DFT results

When the (10-1) facet of CsAlTe2 (#15) is calculated with r²SCAN+rVV10, the γ_surf is 0.37 J m⁻². We ran r2SCAN meta-GGA on the (010) facet of AlCrP2O2N4 (#8) and found that its γ_surf is 2.37 J m⁻². When the (22-1) facet of NaBiSe2 (#15) is calculated with r²SCAN+rVV10, the γ_surf is 0.37 J m⁻². When the (010) surface of K2NaTeSe2Cl (Amm2) is calculated with r²SCAN+rVV10, the γ_surf is 0.30 J m⁻². We ran r2SCAN meta-GGA on the (210) facet of LiYAlB6 (#51) and found that its γ_surf is 1.92 J m⁻². When the (10-12) facet of Sc2BeBSe (#187) is calculated with r2SCAN meta-GGA, the γ_surf is 1.35 J m⁻². When the (102) facet of TlZn2AuTe4 (#121) is calculated with r2SCAN meta-GGA, the γ_surf is 0.24 J m⁻². When the (201) facet of Tl2GeTe4 (#62) is calculated with r²SCAN+rVV10, the γ_surf is 0.33 J m⁻². When the (001) facet of KTlGa2Te3 (#10) is calculated with r²SCAN+rVV10, the γ_surf is 0.32 J m⁻². When the (110) facet of Ra2Pb (#225) is calculated with r2SCAN meta-GGA, the γ_surf is 0.37 J m⁻². When the (111) surface of BaTi2O5 (Cmcm) is calculated with r2SCAN meta-GGA, the γ_surf is 0.45 J m⁻². We ran r2SCAN meta-GGA on the (01-11) facet of Pt5Al2O4 (#156) and found that its γ_surf is 1.63 J m⁻². When the (102) facet of MgGeN2 (#122) is calculated with r2SCAN meta-GGA, the γ_surf is 2.05 J m⁻². When the (31-2) facet of InPb3Bi (#8) is calculated with r²SCAN+rVV10, the γ_surf is 0.49 J m⁻². We ran r2SCAN meta-GGA on the (110) surface of Bi12GeO20 (I-4) and found that its γ_surf is 0.53 J m⁻². We ran r2SCAN meta-GGA on the (10-10) surface of BAs (P63mc) and found that its γ_surf is 1.63 J m⁻².